A Ga atom (bonded to 5 O at 1.87 to 2.13 Å) (the higher in coupling of 2 such) in amorphous InGaZnO₄ cooled from the melt at 3 K/ps (pristine structure from quench run 3) was studied in r²SCAN with semicore states (remark: such values missed their lab check; a learned potential made the glass), where its ⁷¹Ga QCC (C_Q) equals -16.0 MHz. Within ωB97M-V//PBE0-D3(BJ), the gas-phase reaction TeH(SMe) → Te + MeSH (remark: not checked against measurements; the products need a change of spin) is found to have an enthalpy of activation, ΔH‡, at T = 298 K for one step of 129.8 kJ mol⁻¹, a single-step Gibbs free energy barrier at 298 K and 1 bar of 131 kJ mol⁻¹, a single-step Gibbs free energy barrier at 500 K and 1 bar of 133 kJ mol⁻¹ and a single-step Gibbs free energy barrier at 700 K and 1 bar of 135 kJ mol⁻¹. Within rev-vdW-DF2, the reaction Ru(hfac)2* → Ru(CF3C(O)CC(CF3)O)(hfac)* + H* on Ru(0001) (hfac: hexafluoroacetylacetonate) is found to have a C-H bond length in the transition state (breaking bond) of 1.62 Å, an imaginary frequency of the transition state (magnitude, rigid slab) of 925 cm-1, a net Bader charge of the adsorbate at the transition state of -1.87 e and an E_ZPE(TS) − E_ZPE(IS) of -0.18 eV. Within GGA-PBEsol, iridium [No. 225] (under [100] uniaxial tensile stress) is found to have a true axial stress σt under 1% tensile strain of 4.95 GPa, a true axial stress σt under 2.5% tensile strain of 12.1 GPa, a true axial stress σt under 5% tensile strain of 23.0 GPa, a true axial stress σt under 7.5% tensile strain of 32.3 GPa and a true axial stress σt under 10% tensile strain of 39.7 GPa. Within r²SCAN+rVV10, an isolated slab with 3 metal-atom layers built from bulk non-polar Pbcn Hf₀.₅Zr₀.₅O₂ in the (011) orientation (orientation given in the axes of a 4.9 × 5.7 × 5.2 Å cell, Hf planes alternating with Zr planes, both faces clean) (remark: this method missed its lab check; it may have no barrier to the lower form; only metastable) is found to have a relative change in interlayer spacing from the bulk value for cation layers 1 and 2 (layer 1 at the face with the higher vacuum level) of -8.3 % and a relative change in interlayer spacing from the bulk value for cation layers 2 and 3 (layer 1 at the face with the higher vacuum level) of -8.2 %. Within ωB97M-V//ωB97X-D3(BJ), the gas-phase dissociation Ir(allyl)2⁻ → Ir(allyl) + allyl⁻ (remark: not checked against measurements) is found to have a D(0 K) of 4.49 eV. Within r²SCAN+rVV10, single Pd atom on suspended single-layer 1H-MoS₂ with one V_S in the top face (adatom site after deposition from below) is found to have a net atomic charge of Pd from Bader analysis of 0.23 e, a local magnetic moment on the Pd atom from Hirshfeld partitioning of 0.00 Bohr magnetons, a total magnetisation of 0 Bohr magnetons, a r_min(Pd–S) of 2.31 Å and a r_min(Pd–Mo) of 2.77 Å. Within rev-vdW-DF2, SiHI* → SiI* + H* on the Si-terminated tetragonal WSi₂(112) surface (remark: the barrier may be too low, as DFT didn't follow the whole path) is found to have a Si-H bond length in the transition state (breaking bond) of 2.01 Å, an imaginary frequency of the transition state (magnitude, rigid slab) of 402 cm-1, a net Bader charge of the adsorbate at the transition state of -0.31 e and an E_ZPE(TS) − E_ZPE(IS) of -0.05 eV. Hydrogen replacing phosphorus in indium(III) phosphide (charge state +2, off-center H, free-carrier scattering neglected, defect concentration 1×10²⁰ cm⁻³) was studied in r²SCAN + T-matrix and Boltzmann transport (remark: this method missed its lab check on dopants that give free carriers; the defect's scattering is probably a little low), where its lattice thermal conductivity reduction at 300 K equals 76 % and its extra thermal resistivity at T = 300 K equals 50 m K/kW. the gas-phase reaction Be(OiPr)2 → Be(OiPr) + OiPr was studied in PBE0-D3(BJ), where its Be-O bond length to the leaving ligand in the reactant equals 1.415 Å, its total Wiberg-Mayer bond index to the leaving ligand equals 0.44, its relaxed force constant of the bond that breaks equals 404 N/m, its total Bader charge of the departing ligand in the reactant complex equals -0.86 e and its electronic dissociation energy to unrelaxed fragments equals 512 kJ mol⁻¹. Within r²SCAN, hydrogen interstitial defect in amorphous In-Ga-Zn oxide of metal composition In:Ga:Zn = 4:2:3 (mean over O sites coordinated by 2 In and 2 Ga) (remark: a learned potential made the glass; not checked against measurements) is found to have an E − ⟨E⟩ over O sites at q = +1 of 0.09 eV. Within r²SCAN+rVV10, the reaction Ru(tmm)(CO)3 → Ru(tmm)(CO)2* + CO (Ru(tmm)(CO)3 = tricarbonyl(trimethylenemethane)ruthenium) at a full inhibitor layer of 3-hexyne (bound by hexyne + H* → C6H11*; 2.8 per nm²) on Cu₂O(100) slab with 5.6 bridge-bonded OH per nm² (native Cu oxide model) (1.43 nm² supercell) (remark: an unconfirmed saddle) is found to have a net Bader charge of the reacting O atom at the TS of -1.17 e, a net Bader charge of the reacting Ru atom at the TS of 0.84 e and a net Bader charge of the reacting C atom at the TS of 1.02 e. Within CCSD(T)//ωB97X-D3(BJ), the gas-phase DEA reaction TaO₂ + e⁻ → TaO⁻ + O (remark: not checked against measurements) is found to have a 0 K thermochemical limit for the reaction of 5.79 eV. Phosphorus replacing oxygen in alpha-aluminium oxide [No. 167] (spin-polarized, total moment 1 μB at charge state +2 and 0 μB at charge state +1, not the lowest-energy structure but a metastable one at charge state +1) was studied in r²SCAN (remark: one charge is never the lowest (negative U)), where its mass-weighted displacement ΔQ between charge states +2 and +1 equals 2.27 amu^½ Å and its largest shift in atomic position between the relaxed +2 and +1 charge states equals 0.24 Å. Within GGA-PBEsol, the band of the bend of OH bonded to Hf and Si (mixed with the wag of NH2 bonded to Hf and N; 2 modes per cell) at the reacting site after the step O-HfCl3* + N2H4 → O-HfCl2(NHNH2)* + HCl (earlier: HfCl4 binds at O-H and loses Cl as HCl) on α-cristobalite SiO₂(101) surface with 4.9 single silanol groups per nm² (cell area 1.6 nm²) (remark: not checked against measurements; the product may have lower forms; rough, from few k-points) is found to have an IIR per cell (in-plane, x + y) of 170 km/mol. *Al(CH₃)I → *Al(CH₃) + *I over Mo(110) was studied in harmonic transition-state theory on optB88-vdW//rev-vdW-DF2 (remark: the same calculation in rev-vdW-DF2 missed its lab check on barriers; an earlier saddle may be higher), where its log10 of the reverse rate constant in s⁻¹ at 300 °C, per site at unit coverages equals 10.0.